Q: What does r2SCAN+U give for rhombohedral Cr(OH)₃ (#148)?
A: The electron eff. mass (ab plane) is 2.1 m₀ and the electron effective mass along [001] is 2.0 m₀.

Q: What does DFT (r2SCAN) give for VPtB (Cmcm)?
A: The absorptive part of the interband relative permittivity at 0.5 eV is 79, the absorptive part of the interband relative permittivity at 0.75 eV is 51, the absorptive part of the interband relative permittivity at 1 eV is 34, the absorptive part of the interband relative permittivity at 1.25 eV is 32, the absorptive part of the interband relative permittivity at 1.5 eV is 34 and the absorptive part of the interband relative permittivity at 2 eV is 27.

Q: What does DFT (r2SCAN) give for tetragonal LiLaOTe (#129)?
A: The calculated smallest direct gap is 2.85 eV and the calculated Eg (with SOC) is 2.36 eV.

Q: What does DFT (r2SCAN) give for the 193Ir Mössbauer spectrum of Ba2ThIrO6 (Fm-3m)?
A: The chemical isomer shift of Ir relative to iridium metal is -1.03 mm/s and the quadrupole splitting (QS) at the Ir site is 0.00 mm/s.

Q: What does r2SCAN+rVV10 give for trigonal Ca(SCN)₂·4H₂O (#154)?
A: The shortest O–H bond length is 0.97 Å, the shortest C–N bond length is 1.17 Å, the shortest C–S bond length is 1.64 Å and the shortest Ca–O bond length is 2.41 Å.

Q: What does r2SCAN+rVV10 give for NaYTeS (R3m)?
A: The electric field gradient Vzz at Na is -0.054 ×10²¹ V/m², the EFG asymmetry (Na) is 0.00, the unsigned quadrupole coupling constant (QCC) of Na is 0.135 MHz, the Na NQR frequency ν_NQR (highest line) is 0.068 MHz, the electric field gradient Vzz at Y is 1.20 ×10²¹ V/m² and the EFG asymmetry (Y) is 0.00.

Measurements on Sb2Se3 (orthorhombic, Pnma) find a density of 5.8 g/cm³.
Q: What does r2SCAN+rVV10 give for rhombohedral Sb₂Se₃ (#167)?
A: The density is 5.36 g/cm^3.

Q: What does DFT (r2SCAN) give for orthorhombic Ba₂PtH₆ (#64)?
A: The electron effective mass mn* (density of states) is 1.1 m₀, the NC (300 K) is 2.9e+19 per cm³, the gap to the next-higher conduction band is 0.00 eV, the valence-band hole effective mass is 0.57 m₀, the hole density-of-states effective mass is 8.8 m₀ and the valence-band effective DOS at room temperature is 6.6e+20 per cm³.

Task: estimate the DFT (r2SCAN) result for Fe4Pt15Cu (P4/mmm).
Answer: E_f -0.3 eV/atom

Task: estimate the DFT (r2SCAN) result for rhombohedral ScMg₂Co₉ (#166).
Answer: density of states at the Fermi energy 0.72 per eV per atom

Task: estimate the DFT (r2SCAN) result for cubic NbCoRuZn (#216).
Answer: real permittivity ε′ at 633 nm 15 and optical dielectric constant (imaginary part, 633 nm) 30

Q: What does r2SCAN+U+rVV10 give for triclinic AgCu₂PuCl₈ (#2)?
A: The calculated smallest direct gap is 0.32 eV and the calculated Eg (with SOC) is 0.28 eV.